Simulation summary

With DFT-LDA, we obtain for a sheet of Ti2ZrMoSe8 (C2/m) (1 layer) a net magnetic moment μ of 0.0 μ_B/atom.

With r2SCAN meta-GGA, we obtain for L12 CoNi3 a net magnetic moment μ of 1.0 μ_B/atom. As measured, Co0.25Ni0.75 (alloy, Fm-3m) has a saturation moment per atom of 0.89 μB.

Calculations on a (110)-oriented TaNbMoMn surface (P4mm, #99) (6.6 Å film) with r²SCAN+rVV10 (remark: doubtful: the cells may be in different spin or electronic states, so their differences needn't come from the stated change) yield a net magnetic moment μ of 0.6 μ_B/atom.

Calculations on HNiOCl (P6_3mc, #186) with r²SCAN+rVV10 yield a net magnetic moment μ of 0.5 μ_B/atom.

Calculations on Ca2MnBiO6 (C2/m) with DFT (PBEsol) yield a net magnetic moment μ of 0.3 μ_B/atom.

With DFT (PBEsol), we obtain for a (110) film of Fe5CoNi4 (about 8 Å thick ({310} on the underlying tetragonal axes), with Mn for the outermost Fe) a net magnetic moment μ of 1.9 μ_B/atom.

With r2SCAN meta-GGA, we obtain for Co2Pt3NiCuAu (P-1) a net magnetic moment μ of 0.7 μ_B/atom.

With DFT (PBEsol), we obtain for a (100)-oriented Ca4FeO5 surface (I4/m, #87) (3.7 Å film) a net magnetic moment μ of 0.4 μ_B/atom.